First-principles data

compound, space group, case, theory, remark, surface formation energy [J/m²]
Mn₂Al₁₃ (0 1 1) surface, "P1̄, #2", -, r2SCAN meta-GGA, -, 1.17
LiAuS (1 1 0) surface, "Fddd, #70", -, r2SCAN meta-GGA, -, 0.49
Ca₂IrO₅ (1 0 1) surface, "Pnma, #62", -, r2SCAN+rVV10, perhaps lowered by a distortion, 1.06
Sn₃Se₄ (1 1 0) surface, "Cmmm, #65", -, r2SCAN+rVV10, -, 0.24
stannite Cu2HgSiTe4, I-42m, (001) surface, r2SCAN+rVV10, -, 0.45
λ-WFe₂ (101̄0) surface, -, -, r2SCAN meta-GGA, -, 2.95
SbPS₄ (0 1 1̄) surface, "P1̄, #2", -, r2SCAN+rVV10, -, 0.12
Hf2Mn3Ge, P63/mmc, (10-10) surface, r2SCAN meta-GGA, -, 1.89
Cu2HgSiTeS3, Cm, (110) surface, r2SCAN meta-GGA, -, 0.33
Bi₃Se₂S₂ (1 1 0) surface, "C2/m, #12", -, r2SCAN+rVV10, -, 0.15
InSnF₃ (1 1 0) surface, "Cm, #8", -, r2SCAN+rVV10, -, 0.34
K₂TeI₆ (1 0 1̄) surface, "P2₁/c, #14", -, r2SCAN+rVV10, -, 0.19